Computed values

(111)-oriented silicon with H termination (1 H per surface Si), reaction Si-H* + SiH(NMe2)3 → Si-SiH(NMe2)2* + HNMe2 (ligand exchange on a hydrogen-ended surface), cell area 1.15 nm² | r2SCAN+rVV10 (remark: the saddle covers only part of the step) | change in the cell's outward dipole (at the transition state, from the surface before the step): 0.64 e Å | Hirshfeld charge of the reacting H atom (at the transition state): 0.09 e | Hirshfeld charge of the reacting N atom (at the transition state): -0.08 e
bare, siloxane-bridged (0001) surface of α-quartz SiO2, reaction Ta(NMe2)5 → Ta(NMe2)4* + NMe2* (dissociative adsorption), cell area 1.44 nm² | r2SCAN+rVV10 | change in the cell's outward dipole (at the transition state, from the surface before the step): 0.87 e Å
β-Si3N4(0001) with 6.0 NH2 and 6.0 NH per nm², reaction Al-N-H* + TiCl4 → Al-N-TiCl3* + HCl (next cycle's ligand exchange; following N-H* + AlMe3 → N-AlMe2* + CH4 and then N-AlMe2* + NH3 → N-AlMe(NH2)* + CH4 and then N-AlMe(NH2)* + NH3 → N-Al(NH2)2* + CH4; the grafted Al is bonded to one N and two NH2 of the surface), 1.50 nm² cell | r2SCAN+rVV10 | change in the cell's outward dipole (after the step, with any gaseous product gone, from the surface before the step): -1.28 e Å